crystal; space group; case; functional; DFT-r2SCAN COOH adsorption energy [eV]; DFT-r2SCAN HCOO adsorption energy [eV]; adsorption energy of COOH relative to that of HCOO at the r²SCAN level [eV]
Ti2Fe3Si; P63/mmc; (0001) surface; r²SCAN; -2.72; -3.60; 0.882
ErFe4Ge2; Pnnm; (001) surface, slab: large; r²SCAN; -2.28; -3.05; 0.767
Cr2TiSe4 (chromium titanium selenide); C2/m; (20-1) surface plane; r²SCAN; -0.31; -1.94; 1.634
Fe-Ga compound Fe7Ga3; R-3m; (11-20) surface plane, slab: large; r²SCAN; -1.58; -2.04; 0.466